DFT results

| formula | theory | remark | hopping rate per path along the step edge, at its foot, at 25 °C [s⁻¹] | hopping rate per path along the step edge, at its foot, at 100 °C [s⁻¹] | hopping rate per path along the step edge, at its foot, at 250 °C [s⁻¹] | hopping rate per path along the step edge, at its foot, at 400 °C [s⁻¹] |
|---|---|---|---|---|---|---|
| isolated Sb adatom at the B-type step (triangular microfacet) on Au(111) | transition-state theory on PBEsol with r2SCAN+rVV10's prefactor | the same calculation in r2SCAN+rVV10 missed its lab check on barriers | 29000 | 1e+06 | 5.9e+07 | 5.6e+08 |